Crystal, Symmetry, System, Functional, Computed HOMO-LUMO energy gap ΔEHL [eV]
monoclinic Ga3AlPAs3, #7, "Hg_Al defect, 1/4 substitution", DFT-HSE06, 0.000